DFT results

formula	case	functional	remark	result
amorphous SiO2 with 2.1 OSiMe3 and 2.1 OH per nm²	O atom (in O4Ru; bonded to Ru, and to Si of the surface) of reacted RuO4 (turned into CH3O4Ru (with CH3 from the slab, on Si)), adsorption density 0.69 nm⁻²	PBEsol ΔSCF on r²SCAN+rVV10 geometries	its lab check passed, but had no case like this; one small patch, and a learned potential made the glass; the surface is metastable, as it has a lower form; other products may be lower	O 1s binding energy (referenced to the vacuum level of the adsorbate-free surface, calibrated to one measured line) 536.45 eV; binding energy offset of the oxygen 1s photoemission peak from the substrate's own peak -1.09 eV
amorphous Al2O3 with 7.2 OH per nm²	O atom (bonded to H and C; donating an H bond to O) of intact adsorbed EtCOOH, coverage 0.90 per nm²	r²SCAN ΔSCF on r²SCAN+rVV10 geometries	one small patch, and a learned potential made the glass; the surface is metastable, as it has a lower form	O 1s binding energy (referenced to the vacuum level of the adsorbate-free surface, calibrated to one measured line) 539.06 eV; binding energy offset of the oxygen 1s photoemission peak from the substrate's own peak 3.03 eV; O 1s CLS in the initial-state approximation, relative to the substrate peak 2.29 eV; screening component of the substrate-referenced oxygen 1s binding-energy shift 0.74 eV